DD-r2SCANH run on CO2 (P42/mnm), at 2 GPa finished: calculated direct band gap = 12.29 eV
HSE06 run on monoclinic C13H11Br2N2Sb (#8), (001) in-plane biaxial strain of +2% finished: calculated direct band gap = 2.998 eV, strain energy = 0.162 meV atom⁻¹, mean biaxial stress (tension positive) = 0.105 GPa
MS2 run on Rb2CaMgSb2 (P-4m2), +0.5% uniaxial strain along [001] finished: calculated direct band gap = 1.609 eV
GW (G₀W₀@r2SCAN) run on cubic LiBa4Bi3O12 (#229) finished: calculated direct band gap = 2.211 eV, median photon energy hν for optical transitions = 8.841 eV